Calculated properties

cubic strontium titanate, Pd_i | DFT (r2SCAN) | distance from the Pd atom to its nearest neighbour, O (charge +1) 2.13 Å | distance from the Pd atom to its nearest neighbour, O (charge 0) 2.05 Å
P at the coincidence interface of Ir(111) with N-terminated WC-type TaN(0001), one solute atom per 1.02 nm², matched at 16:13 surface cells, rotated by 13.9°, TaN strained by 2.7% and 2.7% | RPBE (remark: not checked against measurements; an idealized interface, with no sites tried inside the TaN) | segregation energy from a substitutional site in bulk Ir (negative if bound) (most stable site) -2.41 eV
amorphous In-Ga-Zn oxide (In:Ga:Zn = 1:3:6), O atom (bonded to 1 Ga and 3 Zn; 1.82 Å from the defect) at an O vacancy with one H 3.7 Å away (charge -1; as H on metal; the missing O was bonded to 1 Ga and 3 Zn; the metals nearest to the vacant site are Ga at 1.3 Å, Ga at 1.7 Å, Zn at 2.3 Å, Zn at 3.3 Å and Zn at 3.4 Å) | LAK on r2SCAN geometries (remark: such values missed their lab check; a learned potential made the glass; metals trap two of the electrons, and in HSE06 such forms are almost never as stable as charge +1; the sign means little, as η is near 1) | quadrupole coupling C_Q of ¹⁷O 2.52 MHz
Co in Fm-3m, adsorbed atomic Cl on the (111) surface, unreconstructed, with the B step (close-packed, with a triangular microfacet), on the vicinal (332) surface with terraces 11.3 Å wide, one Cl per 7.3 Å of step, with Cl at the step, in an fcc hollow, bonded to 2 Co of the step's edge and 1 Co of the terrace | RPBE on rescaled PBEsol geometries (remark: not checked against measurements) | energy relative to its best terrace site -0.28 eV
Ru(0001)-(2×2)-O (hcp hollow, 1/4 ML), band of the symmetric C-H stretch of CH3 bonded to N (6 modes per cell) at the reacting site after the step Ti(NMe2)4 → Ti(NMe2)3* + NMe2*, 1.0 nm² cell | rev-vdW-DF2 (remark: not checked against measurements; the product may have lower forms) | infrared intensity (per cell, field normal to the surface) 93 km/mol
rearranged form of amorphous HfO2 with F, then modified (O replaced by 2 F: 3.3 per nm²), recoil ejection of HfF5 from the surface, kick along the outward normal to the group HfF5 as a whole with ligands that it shared with its neighbours, which has 1 Hf-O, 1 Hf-F and 4 F-Hf bonds to the surface and whose Hf lies 2.21 Å below the highest atom, 1.19 nm² cell at 0 K | r2SCAN molecular dynamics (remark: not checked against measurements; it probably comes clear as an ion, and the cost of making it neutral is counted; may be off, as the trajectory didn't conserve energy well; a learned potential made the glass) | outward kinetic energy left to the HfF5 once it has escaped (estimated after a recoil of 15.99 eV) 0.28 eV
gaseous Te(NH2), name: amidotellurium | binary-encounter-Bethe (BEB) theory on G0W0 levels//ωB97X-D3(BJ) (remark: not checked against measurements) | electron-impact ionization rate coefficient (Maxwellian electrons, kT = 2 eV) 8.9e-16 m³/s | electron-impact ionization rate coefficient (Maxwellian electrons, kT = 3 eV) 4.9e-15 m³/s | electron-impact ionization rate coefficient (Maxwellian electrons, kT = 5 eV) 2.2e-14 m³/s | electron-impact ionization rate coefficient (Maxwellian electrons, kT = 10 eV) 8.4e-14 m³/s
amorphous In-Ga-Zn oxide (In:Ga:Zn = 1:2:1), H atom (of a hydroxyl; nearest O at 0.994 and 1.81 Å; its O has Ga at 2.03 Å (which has 5 O), Zn at 2.04 Å (4 O), In at 2.16 Å (6 O)) at interstitial H (charge +1; as a hydroxyl; nearest metals Zn at 2.4 Å, Ga at 2.5 Å, In at 2.7 Å, Zn at 2.8 Å and Zn at 2.9 Å) | DFT (r2SCAN) (remark: such values missed their lab check, which had only other elements; a learned potential made the glass) | quadrupole coupling C_Q of ²H 0.210 MHz | field-gradient asymmetry η 0.01